DFT results

- hydrogenated amorphous silicon carbonitride (SiCN:H) with 39% H (modelled as Si36N22C28H54), reaction Si-H + CH3OH → Si-OCH3 + H2 of one molecule with one Si-H bond, at one 1.5 Å bond picked as typical, with the attacked Si bonded to 1 H, 1 N and 2 C, and the leaving H to 1 Si: r²SCAN on r²SCAN+rVV10 geometries (remark: not checked against measurements; the glass is a bond-switching model) energy of the molecule beside the bond before it reacts (relative to the free gas and the empty glass) -0.30 eV